Calculated properties

Formula; Space group; Theory; Remark; Highest-frequency Γ mode without LO–TO splitting [cm⁻¹]
LaBiAl2O6; I-42m, no. 121; MACE-MPA-0 (machine-learned potential); without LO-TO splitting; 711